Calculated properties

Crystal & Symmetry & Theory & Result \\
\hline
tetragonal Sr$_{2}$NbO$_{4}$ & I4/mmm & r²SCAN & D$_{calc}$ 5.39 g/cm^3; cohesive energy of the solid 6.10 eV per atom; density of states at the Fermi level 0.22 per eV per atom \\
Li4BeB2N4 & P2 & r²SCAN & calculated E$_{g}$^dir 4.37 eV \\
MnZn & Fd-3m & r²SCAN & D$_{calc}$ 7.18 g/cm^3; E$_{compound}$ − E$_{competing}$ phases 12 meV atom⁻¹; cohesive energy of the solid 2.45 eV per atom; density of states at the Fermi level 0.46 per eV per atom \\
LuMg2TaO6 & R3 & DD-r2SCANH with spin-orbit coupling & calculated band gap E$_{g}$ 7.30 eV \\
EuZrSiO5 & C2/c & r2SCAN+U, with Eu²⁺ and U = 5 eV & bottom of the unoccupied 4f states (r2SCAN+U) 13.3 eV; highest filled 4f level in r2SCAN+U 2.6 eV \\
orthorhombic Ba$_{2}$MgHfTe$_{5}$ & Cmc2$_{1}$ & r²SCAN & magnetization M 0.00 Bohr magnetons per atom \\
orthorhombic K$_{2}$CrSe$_{2}$ & Immm & PBE & largest site-resolved magnetic moment 3.40 Bohr magnetons; volume magnetization μ$_{0M}$ 0.00 T; energy change from FM to the most stable non-FM ordering -6 meV per magnetic atom \\
trigonal Fe$_{2}$HfN$_{3}$ & P$\bar{3}$m1 & r²SCAN & D$_{calc}$ 7.79 g/cm^3; cohesive energy of the solid 5.69 eV per atom; density of states at the Fermi level 0.171 per eV per atom \\